1. monoclinic KGeAsTe₃ (P2₁/m, no. 11): r2SCAN+rVV10 formation energy -0.4 eV/atom
2. monoclinic In₇Sn₃Bi₂ (P2/m, no. 10): r2SCAN meta-GGA formation energy 0.1 eV/atom
3. cubic K₂PaIrO₆ (Fm-3m, no. 225): r2SCAN meta-GGA formation energy -2.3 eV/atom
4. monoclinic LaNiN₃ (C2/m, no. 12): r2SCAN meta-GGA formation energy -0.6 eV/atom
5. trigonal Tl₂SnAs₂Se₆ (P-3, no. 147): r2SCAN+rVV10 formation energy -0.3 eV/atom
6. triclinic Tl₂BiAuCl₆ (P1, no. 1): r2SCAN+rVV10 formation energy -1.0 eV/atom
7. monoclinic Sr₂PtZn (P2₁/m, no. 11): r2SCAN meta-GGA formation energy -0.6 eV/atom
8. tetragonal BaIrPdAs₂ (I-4m2, no. 119): r2SCAN meta-GGA formation energy -0.7 eV/atom
9. Sr3RhSb3 (C2/m): r2SCAN+rVV10 formation energy -1.0 eV/atom
10. rhombohedral KGdPo₂ (R-3m, no. 166): r2SCAN+rVV10 formation energy -1.4 eV/atom
11. LaYPd2 (P21/m): r2SCAN meta-GGA formation energy -0.9 eV/atom
12. vacancy-ordered double perovskite Cs2PdBr6 (Fm-3m): r2SCAN+rVV10 formation energy -1.2 eV/atom
13. monoclinic Ag₂CuCoF₆ (P2₁/c, no. 14): r2SCAN+U formation energy -1.7 eV/atom
14. monoclinic PoCl₃F (C2/m, no. 12): r2SCAN+rVV10 formation energy -1.2 eV/atom
15. orthorhombic Ca₂CoRh₂Ir₂B₄ (Fmmm, no. 69): r2SCAN meta-GGA formation energy -0.6 eV/atom
16. trigonal K₂Cr₂HAsO₁₀ (P3₂21, no. 154): r2SCAN meta-GGA formation energy -1.8 eV/atom